* Ti3Ni3GeSi2 [P-62m], (10-10) surface, 21.0 Å film: DFT (LDA) calculated energy band gap 0.00 eV
* CrSCl [P3m1], sheet, 3 layers: DFT (LDA) calculated energy band gap 0.15 eV
* HfSb2 [I4/mcm], (101) surface, 11.3 Å film: sX-LDA calculated energy band gap 0.00 eV
* Sn8C4AsPSe2 [#44]: DFT-HSE06 calculated energy band gap 0.00 eV
* YPdBi2 [#129], (100) surface plane, slab thickness = 6.9 Å: vdW-DF3-opt2 calculated energy band gap 0.00 eV
* Sr4SbBr5 [C2/m], (010) surface, 4.6 Å film: HISS calculated energy band gap 2.26 eV
* Zr4AsN2S [#187], (11-20) surface plane, slab thickness = 8.4 Å: DFT (LDA) calculated energy band gap 0.00 eV
* AuCoS2 [#194]: HSEsol calculated energy band gap 1.13 eV